First-principles data

formula & system & theory & total aluminum spin population [electrons] & total lanthanum spin population [electrons] & total oxygen spin population [electrons] & total zirconium spin population [electrons] \\
\hline
α-aluminium oxide & Zr$_\text{Al}$–La$_\text{Al}$ center, charge state 0, total spin 1/2, approximate point group C3 & HSE06 & 0.02 & 0.09 & 0.28 & 0.62 \\